We ran r²SCAN on a Ga vacancy near the interface between Al<sub>2</sub>O<sub>3</sub> and As-terminated In<sub>0.5</sub>Ga<sub>0.5</sub>As(001) (5.4 Å below the upper Al<sub>2</sub>O<sub>3</sub>/As-terminated In<sub>0.5</sub>Ga<sub>0.5</sub>As(001) interface (interface 1), in the In<sub>0.5</sub>Ga<sub>0.5</sub>As) (remark: one site in one model; one charge is only metastable; the same calculation in HSE06 missed its lab check) and found that its ε(-1/-2) − E<sub>VBM</sub>, In<sub>0.5</sub>Ga<sub>0.5</sub>As is 0.27 eV and its ε(-2/-3) − E<sub>VBM</sub>, In<sub>0.5</sub>Ga<sub>0.5</sub>As is 0.35 eV.